DFT results

Hf7C2N5 (I4/mmm), Mo substituting for Hf (site 3 of 4), 7.14% Mo by r²SCAN => N(E) within ~0.4 eV of EF 0.274 states/eV per atom